formula  space group  functional  heat of formation [eV per atom]
SnCd6Se7  I4/mmm, no. 139  PET-OMat-S (machine-learned potential)  -0.5